First-principles data

## IrSrGe2 (Cmcm)
DFT (r2SCAN) results
phonon-limited resistivity at 300 K along the best direction: 25.16 μΩ cm
ratio of the highest to the lowest resistivity by direction: 3.29
phonon-limited resistivity at 77 K by Ziman's formula in r2SCAN: 7.46 μΩ cm
rise of the phonon-limited resistivity with temperature at 300 K in r2SCAN: 0.349 % per K
Drude lifetime of the electrons at 300 K in r2SCAN: 6.4 fs
plasma energy in r2SCAN: 4.45 eV

## SnCuZrSb (P4/nmm)
DFT (PBEsol) results
phonon-limited resistivity at 300 K along the best direction: 25.60 μΩ cm
ratio of the highest to the lowest resistivity by direction: 4.03
resistivity at 300 K of a square wire 8 nm wide: 78.7 μΩ cm

## NaCu2P2 (I4/mmm)
DFT (PBEsol) results
phonon-limited resistivity at 300 K along the best direction: 8.27 μΩ cm
ratio of the highest to the lowest resistivity by direction: 1.39
resistivity at 300 K of a square wire 8 nm wide: 25.8 μΩ cm

## PdPtCu2 (P-6m2)
DFT (PBEsol) results
phonon-limited resistivity at 300 K along the best direction: 3.02 μΩ cm
ratio of the highest to the lowest resistivity by direction: 1.76
phonon-limited resistivity at 77 K by Ziman's formula: 0.56 μΩ cm
rise of the phonon-limited resistivity with temperature at 300 K: 0.36 % per K
Drude lifetime of the electrons at 300 K: 32.6 fs
plasma energy in PBEsol: 6.52 eV

## BaNi2Zn3Al6 (P6/mmm)
DFT (PBEsol) results
phonon-limited resistivity at 300 K along the best direction: 14.29 μΩ cm
ratio of the highest to the lowest resistivity by direction: 2.33
phonon-limited resistivity at 77 K by Ziman's formula: 3.64 μΩ cm
rise of the phonon-limited resistivity with temperature at 300 K: 0.37 % per K
Drude lifetime of the electrons at 300 K: 12.8 fs
plasma energy in PBEsol: 4.07 eV

## SnCuLu (P63mc)
DFT (PBEsol) results
phonon-limited resistivity at 300 K along the best direction: 12.85 μΩ cm
ratio of the highest to the lowest resistivity by direction: 3.07
phonon-limited resistivity at 77 K by Ziman's formula: 2.94 μΩ cm
rise of the phonon-limited resistivity with temperature at 300 K: 0.35 % per K
Drude lifetime of the electrons at 300 K: 45.1 fs
plasma energy in PBEsol: 2.56 eV

## LiPdH (P4/mmm)
DFT (r2SCAN) results
phonon-limited resistivity at 300 K along the best direction: 8.32 μΩ cm
ratio of the highest to the lowest resistivity by direction: 1.49
phonon-limited resistivity at 77 K by Ziman's formula in r2SCAN: 0.76 μΩ cm
rise of the phonon-limited resistivity with temperature at 300 K in r2SCAN: 0.504 % per K
Drude lifetime of the electrons at 300 K in r2SCAN: 13.3 fs
plasma energy in r2SCAN: 5.87 eV

## Pd2LaP2 (I4/mmm)
DFT (r2SCAN) results
phonon-limited resistivity at 300 K along the best direction: 21.69 μΩ cm
ratio of the highest to the lowest resistivity by direction: 1.60
phonon-limited resistivity at 77 K by Ziman's formula in r2SCAN: 5.20 μΩ cm
rise of the phonon-limited resistivity with temperature at 300 K in r2SCAN: 0.36 % per K
Drude lifetime of the electrons at 300 K in r2SCAN: 9.2 fs
plasma energy in r2SCAN: 4.28 eV

## hafnium indium carbide MAX phase
DFT (PBEsol) results
phonon-limited resistivity at 300 K along the best direction: 8.99 μΩ cm
ratio of the highest to the lowest resistivity by direction: 4.93
phonon-limited resistivity at 77 K by Ziman's formula: 1.90 μΩ cm
rise of the phonon-limited resistivity with temperature at 300 K: 0.38 % per K
Drude lifetime of the electrons at 300 K: 24.2 fs
plasma energy in PBEsol: 4.06 eV

## Zr2GeSiTe2 (P-4m2)
DFT (PBEsol) results
phonon-limited resistivity at 300 K along the best direction: 24.56 μΩ cm
ratio of the highest to the lowest resistivity by direction: 2.37
phonon-limited resistivity at 77 K by Ziman's formula: 4.30 μΩ cm
rise of the phonon-limited resistivity with temperature at 300 K: 0.37 % per K
Drude lifetime of the electrons at 300 K: 42.7 fs
plasma energy in PBEsol: 1.94 eV

## ThAsTe (I4/mmm)
DFT (PBEsol) results
phonon-limited resistivity at 300 K along the best direction: 51.39 μΩ cm
ratio of the highest to the lowest resistivity by direction: 3.30
phonon-limited resistivity at 77 K by Ziman's formula: 15.35 μΩ cm
rise of the phonon-limited resistivity with temperature at 300 K: 0.34 % per K
Drude lifetime of the electrons at 300 K: 5.0 fs
plasma energy in PBEsol: 3.83 eV

## half-Heusler BiNiMg (F-43m)
DFT (PBEsol) results
phonon-limited resistivity at 300 K along the best direction: 9.82 μΩ cm
ratio of the highest to the lowest resistivity by direction: 1.00
phonon-limited resistivity at 77 K by Ziman's formula: 1.66 μΩ cm
rise of the phonon-limited resistivity with temperature at 300 K: 0.36 % per K
Drude lifetime of the electrons at 300 K: 15.7 fs
plasma energy in PBEsol: 5.63 eV

## ZrSiS (P4/nmm)
DFT (r2SCAN) results
phonon-limited resistivity at 300 K along the best direction: 13.76 μΩ cm

## Sc2AsTe (P63/mmc)
DFT (PBEsol) results
phonon-limited resistivity at 300 K along the best direction: 17.69 μΩ cm
ratio of the highest to the lowest resistivity by direction: 8.48
phonon-limited resistivity at 77 K by Ziman's formula: 3.18 μΩ cm
rise of the phonon-limited resistivity with temperature at 300 K: 0.38 % per K
Drude lifetime of the electrons at 300 K: 17.6 fs
plasma energy in PBEsol: 3.33 eV

## ScTiN2 (R-3m)
DFT (PBEsol) results
phonon-limited resistivity at 300 K along the best direction: 12.53 μΩ cm
ratio of the highest to the lowest resistivity by direction: 1.09
phonon-limited resistivity at 77 K by Ziman's formula: 0.56 μΩ cm
rise of the phonon-limited resistivity with temperature at 300 K: 0.50 % per K
Drude lifetime of the electrons at 300 K: 10.7 fs
plasma energy in PBEsol: 5.86 eV

## Th2CPo (R-3m)
DFT (PBEsol) results
phonon-limited resistivity at 300 K along the best direction: 33.11 μΩ cm
ratio of the highest to the lowest resistivity by direction: 2.58
phonon-limited resistivity at 77 K by Ziman's formula: 6.49 μΩ cm
rise of the phonon-limited resistivity with temperature at 300 K: 0.38 % per K
Drude lifetime of the electrons at 300 K: 26.1 fs
plasma energy in PBEsol: 2.12 eV

## LiAu2 (Immm)
DFT (PBEsol) results
phonon-limited resistivity at 300 K along the best direction: 2.71 μΩ cm
ratio of the highest to the lowest resistivity by direction: 2.85
phonon-limited resistivity at 77 K by Ziman's formula: 0.84 μΩ cm
rise of the phonon-limited resistivity with temperature at 300 K: 0.36 % per K
Drude lifetime of the electrons at 300 K: 18.7 fs
plasma energy in PBEsol: 7.72 eV

## TiY2Sb3 (R-3m)
DFT (PBEsol) results
phonon-limited resistivity at 300 K along the best direction: 40.88 μΩ cm
ratio of the highest to the lowest resistivity by direction: 1.36
phonon-limited resistivity at 77 K by Ziman's formula: 7.21 μΩ cm
rise of the phonon-limited resistivity with temperature at 300 K: 0.36 % per K
Drude lifetime of the electrons at 300 K: 14.7 fs
plasma energy in PBEsol: 2.73 eV

## Ni2ZnSi (Fm-3m)
DFT (PBEsol) results
phonon-limited resistivity at 300 K along the best direction: 9.84 μΩ cm
ratio of the highest to the lowest resistivity by direction: 1.00
resistivity at 300 K of a square wire 8 nm wide: 21.0 μΩ cm

## CuNiCaP2 (I-4m2)
DFT (r2SCAN) results
phonon-limited resistivity at 300 K along the best direction: 11.62 μΩ cm
ratio of the highest to the lowest resistivity by direction: 1.28
phonon-limited resistivity at 77 K by Ziman's formula in r2SCAN: 1.82 μΩ cm
rise of the phonon-limited resistivity with temperature at 300 K in r2SCAN: 0.381 % per K
Drude lifetime of the electrons at 300 K in r2SCAN: 19.4 fs
plasma energy in r2SCAN: 4.30 eV

## CrB-type scandium monosilicide
DFT (r2SCAN) results
phonon-limited resistivity at 300 K along the best direction: 8.78 μΩ cm
ratio of the highest to the lowest resistivity by direction: 5.43
phonon-limited resistivity at 77 K by Ziman's formula in r2SCAN: 1.44 μΩ cm
rise of the phonon-limited resistivity with temperature at 300 K in r2SCAN: 0.41 % per K
Drude lifetime of the electrons at 300 K in r2SCAN: 17.0 fs
plasma energy in r2SCAN: 4.01 eV

## RuNi2LaB2 (Cccm)
DFT (PBEsol) results
phonon-limited resistivity at 300 K along the best direction: 22.57 μΩ cm
ratio of the highest to the lowest resistivity by direction: 1.38
phonon-limited resistivity at 77 K by Ziman's formula: 3.52 μΩ cm
rise of the phonon-limited resistivity with temperature at 300 K: 0.396 % per K
Drude lifetime of the electrons at 300 K: 16.9 fs
plasma energy in PBEsol: 3.29 eV

## IrLi (P-6m2)
DFT (PBEsol) results
phonon-limited resistivity at 300 K along the best direction: 6.43 μΩ cm
ratio of the highest to the lowest resistivity by direction: 250.55
resistivity at 300 K of a square wire 8 nm wide: 9.9 μΩ cm

## HfSb (P63/mmc)
DFT (r2SCAN) results
phonon-limited resistivity at 300 K along the best direction: 16.93 μΩ cm
ratio of the highest to the lowest resistivity by direction: 3.87
phonon-limited resistivity at 77 K by Ziman's formula in r2SCAN: 6.87 μΩ cm
rise of the phonon-limited resistivity with temperature at 300 K in r2SCAN: 0.35 % per K
Drude lifetime of the electrons at 300 K in r2SCAN: 11.8 fs
plasma energy in r2SCAN: 3.51 eV